Calculated properties

Crystal, System, Theory, Remark, Molecular adsorption energy (negative if bound) [eV]
clean Mo(110) surface, "MoCl5 adsorbed on a full inhibitor layer of ethanethiol (bound by EtSH → C2H5S* + ½ H2; 5.9 per nm²), 1.54 nm² cell", r2SCAN+rVV10, "not checked against measurements; the adsorbed precursor is ionized, so this holds only at about one per cell", -2.60
bare Cu(111), "RuO4 adsorbed on a full inhibitor layer of methanesulfonic acid (bound by MeSO3H → CH3SO3* + ½ H2; 5.4 per nm²), less one molecule per cell,, 1.48 nm² cell", r2SCAN+rVV10, "not checked against measurements; the inhibitors move aside, over an unknown barrier; the reference layer relaxed to a lower form", -2.03
amorphous Si3N4 with 4.3 NH2 and 4.3 NH per nm², "HfCl4 adsorbed on a full inhibitor layer of 1,2-ethanedithiol (bound by ethanedithiol + NH2* → C2H5S2* + NH3; 3.4 per nm²), 1.16 nm² cell", r2SCAN+rVV10, not checked against measurements; one patch of a glass that a learned potential made; the reference layer relaxed to a lower form; the slab has a lower form, -1.26
H-terminated Si0.5Ge0.5(100)-(2×1) (one H per dimer atom), "tricarbonyl(trimethylenemethane)ruthenium adsorbed, 1.22 nm² cell", rev-vdW-DF2//r2SCAN+rVV10, not checked against measurements; one random arrangement of the alloy, -0.39
amorphous SiO2 with 4.1 OH per nm², "NH3 adsorbed on a full inhibitor layer of bis(dimethylamino)dimethylsilane (bound by SiMe2(NMe2)2 + H* → SiC4H12N* + C2H7N; 2.1 per nm²), 1.45 nm² cell", optB88-vdW//r2SCAN+rVV10, r2SCAN+rVV10 missed its lab check on layers' densities and losses; one patch of a glass that a learned potential made; the slab has a lower form, -0.36
amorphous HfO2 with 6.7 OH/nm², "tricarbonyl(trimethylenemethane)ruthenium adsorbed on a full inhibitor layer of bis(dimethylamino)dimethylsilane (bound by SiMe2(NMe2)2 + H* → SiC4H12N* + C2H7N; 1.7 per nm²), less one molecule per cell,, 1.19 nm² cell", HSE06-D3(BJ)//r2SCAN+rVV10, not checked against measurements; one patch of a glass that a learned potential made, -1.06
clean Ru(0001) surface, "tricarbonyl(trimethylenemethane)ruthenium adsorbed on a full inhibitor layer of trichloro(propyl)silane (bound by Si(nPr)Cl3 → SiC3H7Cl* + 2 Cl*; 1.3 per nm²), less one molecule per cell,, 1.57 nm² cell", r2SCAN+rVV10, not checked against measurements, -3.81
clean W(110) surface, "bis(ethylbenzene)molybdenum adsorbed on a full inhibitor layer of aniline (bound by aniline → C6H6N* + ½ H2; 2.0 per nm²), less one molecule per cell,, 1.48 nm² cell", rev-vdW-DF2//r2SCAN+rVV10, not checked against measurements; a structure isn't fully relaxed, -3.01
clean TiN(100) surface, "pentakis(dimethylamido)tantalum adsorbed, 1.16 nm² cell", optB88-vdW//r2SCAN+rVV10, not checked against measurements; crowded by its periodic images, -1.79
amorphous Al2O3 with 7.2 OH/nm², "MoCl5 adsorbed on a full inhibitor layer of hexafluoroacetylacetone (enol) (bound by Hhfac + OH* → C5HO2F6* + H2O; 2.7 per nm²), less one molecule per cell,, 1.11 nm² cell", rev-vdW-DF2//r2SCAN+rVV10, not checked against measurements; one patch of a glass that a learned potential made; the slab has a lower form, -0.57
amorphous InGaZnO4 with 6.9 OH/nm², "tetrakis(dimethylamido)hafnium adsorbed, 1.16 nm² cell", HSE06-D3(BJ)//r2SCAN+rVV10, "not checked against measurements; a lower, reacted state exists; one patch of a glass that a learned potential made; the slab has a lower form", -2.73